Calculated properties

AlTa₅Ge₂ (#140) | PBE | net spin moment: 0.00 μB/atom
Cd₂Lu₇Li₇O₁₆ (#8) | HSE06 | net spin moment: 0.00 μB/atom
NiRuO2(OH)2 (Fdd2) | r²SCAN+U | net spin moment: 0.00 μB/atom
VAg₂LiO₄ (#15) | r²SCAN+rVV10 | net spin moment: 0.00 μB/atom
Mn₂YCaO₆ (#31) | r²SCAN+U | net spin moment: 0.70 μB/atom
Au2S (Pn-3m) | HSEsol | net spin moment: 0.00 μB/atom
CsH (#227) | r²SCAN+rVV10 | net spin moment: 0.00 μB/atom
CuHf₅Sb₂ (#140) | r2SCAN | net spin moment: 0.00 μB/atom
RuPd2 (P4/nmm) | PBE | net spin moment: 0.00 μB/atom
NaOH (#109) | r²SCAN+rVV10 | net spin moment: 0.00 μB/atom
Ru₂SrSi₂ (#139) | PBE | net spin moment: 0.00 μB/atom
Cs3(N3)Te (Cm) | r2SCAN | net spin moment: 0.00 μB/atom
rock-salt CsCl (Fm-3m) | r²SCAN+rVV10 | net spin moment: 0.00 μB/atom
PbK₄O₃ (#9) | PBEsol | net spin moment: 0.00 μB/atom
fluorite-type Ga₂Pt (#225) | r2SCAN | net spin moment: 0.00 μB/atom
BiLuTeO₆ (#18) | PBE | net spin moment: 0.00 μB/atom
scheelite VCeO₄ | r2SCAN | net spin moment: 0.17 μB/atom
Ag₄Y₅KO₁₀ (#194) | r2SCAN | net spin moment: 0.00 μB/atom
Cu₁₁O₆ (#164) | r2SCAN | net spin moment: 0.00 μB/atom
Hf3ZrO8 (P1) | HSE06 | net spin moment: 0.00 μB/atom
PtU₃P₃ (#160) | r2SCAN | net spin moment: 1.12 μB/atom
In (I4/mmm) | r2SCAN | net spin moment: 0.00 μB/atom
HfSiS (#129) | r²SCAN+rVV10 | net spin moment: 0.00 μB/atom
RuMg₇Tb₂ (#123) | r2SCAN (remark: 4f moments left out) | net spin moment: 0.00 μB/atom